DFT results

LaBr [Fm-3m, cubic]
functional: GGA-PBE
mean atomic volume: 28.7 Å³ per atom

Lu4O5I2 [R-3m, rhombohedral]
functional: r²SCAN
mass density: 8.69 g/cm3
cohesive energy (E_coh): 6.33 eV per atom

Pb2TlBr5 [I4/mcm, tetragonal]
functional: DD-r²SCANH with spin-orbit coupling
calculated electronic band gap: 3.67 eV

β-Ga2O3
functional: HSE06
ΔE_f: -1.96 eV per atom
observed: formation enthalpy -1083.3 kJ/mol (298 K)

RuBaSbF [P4/nmm, tetragonal]
functional: r²SCAN
mass density: 6.88 g/cm3
E_compound − E_competing phases: 7 meV/atom
cohesive energy (E_coh): 4.86 eV per atom
density of states at the Fermi level: 0.20 per eV per atom

Tl2Pd3TeS [R3m, rhombohedral]
functional: r²SCAN
mean atomic volume: 21.7 Å³ per atom

CeSi2 [I41/amd]
functional: r²SCAN
mean atomic volume: 20.3 Å³ per atom

Mo5Ti5Ge2B4 [Cm, monoclinic]
functional: GGA-PBE
net magnetization: 0.00 μB per atom

Cs2TlFeCl6 [Fm-3m]
functional: r²SCAN+rVV10
maximum atomic magnetic moment μ_max: 3.95 μ_B
volume magnetization μ_0M: 0.00 T
min(E_non-FM) − E_FM: -37.8 meV per magnetic atom

Li5BO4 [Cmcm, orthorhombic]
functional: r²SCAN+rVV10
mean atomic volume: 7.9 Å³ per atom

Ni2Ag3F7 [I4/mmm, tetragonal]
functional: r²SCAN+U
ΔE_f: -1.72 eV per atom

Th2LuSbO4 [P4/mmm, tetragonal]
functional: r²SCAN
calculated min. direct gap: 0.73 eV

KSiB6P [R3m]
functional: r²SCAN+rVV10
mass density: 2.35 g/cm3
E_compound − E_competing phases: 198 meV/atom
cohesive energy (E_coh): 5.32 eV per atom

ZnCuLi4O4 [Pmm2, orthorhombic]
functional: r²SCAN
calculated min. direct gap: 1.69 eV

PdC6BiTe [P3m1, trigonal]
functional: the learned potential PET-MAD, at its own relaxed structure and not DFT's
mean atomic volume of the MLFF-optimized structure: 16.40 Å³ per atom
E_f (MLIP energies, MLIP-relaxed geometries): -0.057 eV per atom
MLIP energy above competing phases (MLIP-relaxed structures): 65 meV/atom

La5CSb3 [P63/mcm, hexagonal]
functional: r²SCAN
mean atomic volume: 29.7 Å³ per atom